DFT results

Calculations on an N atom (bonded to 2 C and Hf) of intact adsorbed HfCp(NMe2)3 on OH-terminated amorphous HfO2 (6.7 OH nm⁻²) (coverage 0.84 per nm²) with r²SCAN+rVV10 (remark: one small patch, and a learned potential made the glass; at best metastable, as a reacted form is lower; a bond of the surface opens) yield a shortest N–C bond of 1.44 Å, a length of the longest nitrogen–carbon bond of 1.45 Å, an internuclear distance of the nitrogen-hafnium bond of 2.10 Å and a height z (z = 0 at the top heavy atom of the adsorbate-free surface) of 3.3 Å.
With r²SCAN+rVV10, we obtain for an N atom (in C8H12HfNO2; bonded to 2 C and Hf) of the adsorbed product of the step O-Hf(C5H5)(NMe2)2* + HCOOH → O-Hf(C5H5)(NMe2)(O2CH)* + HNMe2 (earlier: HfCp(NMe2)3 binds at O-H and loses NMe2 as HNMe2) on α-cristobalite SiO2(101) with 4.9 single silanols per nm² (coverage 0.61 per nm²) (remark: the product may have lower forms) a shortest N–C bond of 1.44 Å, a length of the longest nitrogen–carbon bond of 1.46 Å, an internuclear distance of the nitrogen-hafnium bond of 2.01 Å and a height z (z = 0 at the top heavy atom of the adsorbate-free surface) of 1.9 Å.
Calculations on an N atom (bonded to 3 C, and to Mo of the surface) of intact adsorbed NEt3 on bare Mo(110) (coverage 0.89 per nm²) with r²SCAN+rVV10 yield a shortest N–C bond of 1.49 Å, a length of the longest nitrogen–carbon bond of 1.50 Å, a N–Mo(surf) bond length of 2.50 Å and a height z (z = 0 at the top heavy atom of the adsorbate-free surface) of 2.6 Å.
With r²SCAN+rVV10, we obtain for an N atom (bonded to 2 C and Sn, and to In of the surface) of intact adsorbed Sn(NMe2)4 on clean a-InGaZnO4 slab (coverage 0.86 per nm²) (remark: one small patch, and a learned potential made the glass) a shortest N–C bond of 1.47 Å, a length of the longest nitrogen–carbon bond of 1.48 Å, an internuclear distance of the nitrogen-tin bond of 2.39 Å, a N–In(surf) bond length of 2.20 Å and a height z (z = 0 at the top heavy atom of the adsorbate-free surface) of 0.7 Å.
With r²SCAN+rVV10, we obtain for an N atom (in C6H18HfN3; bonded to 2 C and Hf) of the adsorbed product of the step Hf(NMe2)4 → Hf(NMe2)3* + NMe2* on bare wurtzite ZnO(10-10) (coverage 0.75 per nm²) (remark: the product may have lower forms) a shortest N–C bond of 1.44 Å, a length of the longest nitrogen–carbon bond of 1.45 Å, an internuclear distance of the nitrogen-hafnium bond of 2.04 Å and a height z (z = 0 at the top heavy atom of the adsorbate-free surface) of 3.5 Å.
With r²SCAN+rVV10, we obtain for an N atom (bonded to 2 C and Ti, and to Si of the surface; one of 3 alike) of intact adsorbed Ti(NMe2)4 on bare CoSi2(111), ending in a Si-Co-Si trilayer (coverage 0.91 per nm²) a shortest N–C bond of 1.47 Å, a length of the longest nitrogen–carbon bond of 1.48 Å, an internuclear distance of the nitrogen-titanium bond of 2.21 Å, a N–Si(surf) bond length of 1.85 Å and a height z (z = 0 at the top heavy atom of the adsorbate-free surface) of 1.9 Å.
With r²SCAN+rVV10, we obtain for an N atom (in C6H18N3Ti; bonded to 2 C and Ti) of the adsorbed product of the step Ti(NMe2)4 → Ti(NMe2)3* + NMe2* on bare Ru(0001) (coverage 0.99 per nm²) (remark: the product may have lower forms) a shortest N–C bond of 1.44 Å, a length of the longest nitrogen–carbon bond of 1.45 Å, an internuclear distance of the nitrogen-titanium bond of 1.92 Å and a height z (z = 0 at the top heavy atom of the adsorbate-free surface) of 3.6 Å.
With r²SCAN+rVV10, we obtain for an N atom (bonded to 2 C and Si, and to Ti of the surface) of intact adsorbed trimethyl(pyrrolidino)silane on bare TiN(100) (coverage 0.86 per nm²) a shortest N–C bond of 1.49 Å, a length of the longest nitrogen–carbon bond of 1.50 Å, an internuclear distance of the nitrogen-silicon bond of 1.78 Å, a N–Ti(surf) bond length of 2.62 Å and a height z (z = 0 at the top heavy atom of the adsorbate-free surface) of 2.5 Å.